Simulation summary

According to DFT (r2SCAN), a Zn atom (bonded to 4 O at 1.91 to 2.03 Å) (the lower in coupling of 2 such) in amorphous gallium zinc oxide with an atomic Ga:Zn ratio of 2:1 (pristine, quenched model 4) (remark: such values missed their lab check; a learned potential made the glass; the sign means little, as η is near 1) has a ⁶⁷Zn C_Q of -15.7 MHz and an asymmetry parameter of the nuclear quadrupole interaction of 0.92. According to HSE06 on r²SCAN geometries, a Zn atom (bonded to 4 O; 2.81 Å from the defect) at an O vacancy holding two H (charge +2; as one H on metal and a hydroxyl; the missing O was bonded to 2 In and 1 Zn; nearest metals Zn at 1.9 Å, In at 2.0 Å, In at 2.0 Å, In at 3.2 Å and Zn at 3.9 Å) in amorphous In-Zn oxide (In:Zn = 1:2) (remark: such values missed their lab check; a learned potential made the glass) has a ⁶⁷Zn C_Q of 24.7 MHz. At the DFT (r2SCAN) level, a Zn atom (bonded to 4 O; 2.25 Å from the defect) at interstitial H (charge +1; as a hydroxyl; nearest metals Zn at 2.2 Å, Zn at 2.3 Å, Zn at 2.4 Å, Zn at 2.5 Å and Zn at 2.6 Å) in amorphous indium zinc oxide with an atomic In:Zn ratio of 1:5 (remark: such values missed their lab check; a learned potential made the glass) shows a ⁶⁷Zn C_Q of 16.0 MHz and an asymmetry parameter of the nuclear quadrupole interaction of 0.77. At the HSE06 on r²SCAN geometries level, a Zn atom (bonded to 4 O; 3.84 Å from the defect) at an O vacancy holding one H (charge +1; as H on metal; the missing O was bonded to 2 Ga and 1 Zn; nearest metals Ga at 1.8 Å, Ga at 2.7 Å, Zn at 3.0 Å, Zn at 3.5 Å and Ga at 3.6 Å) in amorphous gallium zinc oxide with an atomic Ga:Zn ratio of 1:1 (remark: such values missed their lab check; a learned potential made the glass) shows a ⁶⁷Zn C_Q of 19.6 MHz. At the HSE06 on r²SCAN geometries level, a Zn atom (neighbours O at 1.86, 2.07 and 2.14 Å; H at 1.61 Å; nearest metal Ga at 2.77 Å; 1.61 Å from the defect) at interstitial H (charge -1; as H on metal; nearest metals Zn at 1.6 Å, Zn at 1.8 Å, Zn at 3.1 Å, Zn at 3.2 Å and Ga at 3.3 Å) in amorphous gallium zinc oxide with an atomic Ga:Zn ratio of 1:5 (remark: such values missed their lab check; a learned potential made the glass; usually not the lowest form at this charge; the sign means little, as η is near 1) shows a ⁶⁷Zn C_Q of -29.8 MHz and an asymmetry parameter of the nuclear quadrupole interaction of 0.88. At the HSE06 on r²SCAN geometries level, a Zn atom (bonded to 4 O; 3.26 Å from the defect) at an O vacancy (charge 0; the missing O was bonded to 1 In, 1 Ga and 1 Zn; nearest metals Ga at 1.7 Å, Zn at 1.7 Å, In at 2.2 Å, In at 3.0 Å and Zn at 3.3 Å) in amorphous InGaZnO_x (In/Ga/Zn molar ratio 2/1/3) (remark: such values missed their lab check; a learned potential made the glass) shows a ⁶⁷Zn C_Q of 26.5 MHz. According to LAK on r²SCAN geometries, a Zn atom (bonded to 4 O; to 5 O without the defect; 3.49 Å from the defect) at an O vacancy (charge 0; the missing O was bonded to 1 In, 1 Ga and 1 Zn; nearest metals In at 1.3 Å, Ga at 1.7 Å, Zn at 3.2 Å, In at 3.4 Å and Zn at 3.5 Å) in amorphous In-Ga-Zn oxide (In:Ga:Zn = 1:2:1) (remark: such values missed their lab check; a learned potential made the glass; includes a lasting rearrangement of the glass) has a ⁶⁷Zn C_Q of 13.6 MHz. According to DFT (r2SCAN), a Zn atom (bonded to 5 O; 3.61 Å from the defect) at an O vacancy holding one H (charge +1; as H on metal; the missing O was bonded to 1 Ga and 2 Zn; nearest metals Ga at 1.7 Å, Zn at 1.9 Å, Zn at 3.3 Å, Zn at 3.3 Å and Ga at 3.3 Å) in amorphous gallium zinc oxide with an atomic Ga:Zn ratio of 1:2 (remark: such values missed their lab check; a learned potential made the glass) has a ⁶⁷Zn C_Q of 10.5 MHz and an asymmetry parameter of the nuclear quadrupole interaction of 0.33.